Calculated properties

[r²SCAN+rVV10] As1 Eu1 Na3 Sb2 Sr2 (space group #38): site moments (Eu) = 6.91 μB